ScTaGe4 [Amm2], (102)-oriented surface
functional: r2SCAN
remark: on the first side of (102), next to Ge and Ta
H2 dissociated-state energy with the fragments next to each other (r2SCAN meta-GGA): -0.18 eV